First-principles data

LDA predicts that cubic perovskite KSnI3 (space group Pm-3m) (remark: doubtful: the k-mesh, or the interpolation on it, may be too coarse; without LO-TO splitting) has an ω_max(Γ) of 64 cm-1.

PET-OMat-S (machine-learned potential) predicts that Hf2ZrMoN4 (space group P2/m, #10) (remark: without LO-TO splitting) has an ω_max(Γ) of 546 cm-1.

PET-OMAD-S+D3(BJ) (machine-learned potential) predicts that In3GaSe3S (space group P3m1, #156) (ε_biax = +1.6% in the (0001) plane, all other strains zero) (remark: without LO-TO splitting) has an ω_max(Γ) of 275 cm-1.

SCAN gives YAlN2 (space group P4/mmm, #123) (remark: without LO-TO splitting) an ω_max(Γ) of 628 cm-1.